We ran PBE on V_Ni^{0} (next to 12 Ni) in Fe2Ni3 [R-3m] (35 atoms/cell) and found that its mean outward relaxation of the nearest neighbours around the defect is -0.017 angstrom and its maximum host-atom displacement Δr_max is 0.025 angstrom.